DFT results

Formula	Symmetry	System	Method	Result
Ca1 O1 Sr3	Pm-3m, no. 221	-	PET-OMat-S (machine-learned potential)	V/N 33.8 Å3/atom
Ag1 Au1 S4	P2/c, no. 13	(001) in-plane biaxial strain of +3%, no out-of-plane cell relaxation	DFT (r2SCAN)	half-trace of the in-plane stress tensor (compression negative) 2.418 GPa
Mo2 Ti1 V5	I4/mmm, no. 139	-	MACE-MPA-0 (machine-learned potential)	compression modulus 188 GPa
Al1 Ca1 In1 Se4	I-4, no. 82	under biaxial strain of +1% in the (100) plane	GLLB-SC	CBM effective mass 0.35 mₑ